Simulation summary

formula; space group; case; functional; remark; result
transition state of the gas-phase protolysis Co(EtCp)2 + HI → Co(EtCp)I + EtCpH; -; "doublet path, step 2 of 2; EtCpH: 1-ethylcyclopentadiene"; ωB97X-D3(BJ); -; "H-C internuclear distance for the bond formed in going from reactants to products 1.10 Å; Mayer bond order of the H–C bond formed in the reaction 0.86"
rutile magnesium fluoride; P42/mnm, tetragonal; Cd_{Mg} center; DFT (r2SCAN); this charge state isn't settled; "shortest Cd–F separation, defect charge +1 2.05 Å; displacement of Cd from the lattice site in charge state +1 0.01 Å"
amorphous 3:2:1 indium-gallium-zinc oxide; -; "In atom (bonded to 6 O and 1 H; to 6 O without the defect; 2.26 Å from the defect) at interstitial H (charge -1; as H on metal; nearest metals Ga at 1.6 Å, In at 2.3 Å, Zn at 2.7 Å, In at 2.8 Å and In at 3.3 Å)"; DFT (r2SCAN); "such values missed their lab check, which had only other elements; a learned potential made the glass; usually not the lowest form at this charge"; "¹¹⁵In quadrupolar coupling constant C_Q -198 MHz; asymmetry parameter η of the electric field gradient tensor 0.15"
α-Ga2O3; R-3c; interstitial Pt; G0W0 from r²SCAN + r²SCAN relaxation energies; "a lower state may be missing; spin-orbit coupling matters here, and is left out; less sure for a partly filled d or f shell; the host's gap may be too narrow; not converged with the cell's size; not checked against measurements"; (2+/0) charge transition level above the VBM 3.51 eV